First-principles data

Formula	Case	Theory	Remark	Result
amorphous HfF4	ligand transfer F* + Si(CH3)4 → CH3* + SiF(CH3)3, which hands CH3 to a top Hf atom (originally bonded to 6 F), 1.39 nm² cell	r2SCAN+rVV10	one site of one small amorphous model	interatomic C-Hf distance in the activated complex (bond made by the reaction) 2.29 angstrom; interatomic Si-F distance in the activated complex (bond made by the reaction) 2.01 angstrom; interatomic Si-C distance in the activated complex (bond cleaved by the reaction) 2.44 angstrom; interatomic F-Hf distance in the activated complex (bond cleaved by the reaction) 2.01 angstrom; minimum possible magnitude of the TS imaginary frequency 219 1/cm
fluorinated monoclinic HfO2(-111), with 18.3 F per nm²	ligand transfer F* + In(CH3)3 → CH3* + InF(CH3)2, which hands CH3 to a top Hf atom (originally bonded to 5 F and 3 O), 1.31 nm² cell	r2SCAN+rVV10	the starting site has a lower form; the surface is metastable, as it has a lower form	interatomic C-Hf distance in the activated complex (bond made by the reaction) 2.71 angstrom; interatomic In-F distance in the activated complex (bond made by the reaction) 2.24 angstrom; interatomic In-C distance in the activated complex (bond cleaved by the reaction) 2.36 angstrom; interatomic F-Hf distance in the activated complex (bond cleaved by the reaction) 1.98 angstrom; minimum possible magnitude of the TS imaginary frequency 60 1/cm